Task: estimate the MS-B86bl result for Ba2Os3O8 (No. 12) (remark: doubtful: it includes the strain energy of another functional's geometry).
Answer: ΔEf -1.2 eV atom⁻¹

Q: What does SevenNet-l3i5 (machine-learned potential) give for FeCo4Pt6Ni (No. 25)?
A: The ΔEf is -0.1 eV atom⁻¹.